Computed values

| Formula | Space group | System | Method | Calculated band gap [eV] |
|---|---|---|---|---|
| Al₅As₂N₃ | No. 5 | - | WC | 0.91 |
| tin ditelluride | No. 164 | (112̄0) surface, 10.7 Å slab | HSE | 0.00 |
| Al₃Ga₂O₈ | No. 12 | (100) surface, 4.5 Å slab | r2SCAN+D3(BJ) | 0.00 |
| NiBiTe | Pmn21 | (110) surface, 12.7 Å film | HSE | 0.00 |
| AgAuPdSn | No. 216 | (110) surface, 9.2 Å slab | r²SCAN | 0.00 |
| RbKH2I4 | I422 | - | HSE | 4.68 |
| BiMg₂Pd | No. 123 | (110) surface, 4.6 Å slab | DFT-LDA | 0.00 |
| HfS₃SeZr | No. 12 | ultrathin sheet, layer count 2 | HSEsol | 1.48 |
| GaMnRuTa | No. 216 | - | HSE | 0.00 |
| CoSbSc₄ | No. 15 | (010) surface, 12.2 Å slab | r2SCAN+rVV10 | 0.00 |
| Al₂Ga₃P₄Sb | No. 5 | - | GW (G0W0@r2SCAN) | 1.61 |
| AcCuO₆Te | No. 149 | (112̄0) surface, 5.2 Å slab | HSE | 2.55 |
| Cd₃Mg₂Se₂Te₃ | No. 22 | - | GGA-PBEsol | 1.10 |
| HfTiSSe3 | C2/m | sheet, 1 layer | HSE06+D3 | 0.64 |
| Sb₆Se₅Sn₃Te₇ | No. 1 | - | HSE | 0.48 |
| Sc3HfC2S2 | P3m1 | (11-20) surface, 6.8 Å film | r²SCAN | 0.00 |